Simulation summary

formula, symmetry, case, functional, ²⁵Mg quadrupolar coupling constant CQ [MHz], η, net unpaired spin inside the atomic Voronoi polyhedron [electrons], s contribution to the site's PAW-sphere spin magnetisation [electrons], spin-up minus spin-down p occupation in the atom's PAW sphere [electrons]
alpha-quartz SiO₂, No. 154, "Li-Mg pair (Liᵢ–Mg_Si), charge 0, spin 1/2, about C1 symmetry, nucleus: Mg with 4 O at 1.83 to 1.99 Å and 1 Li at 2.60 Å, part of the defect, 1.99 Å from the atom with the most spin", HSE, -16.3, 0.40, -0.002, -0.001, -0.002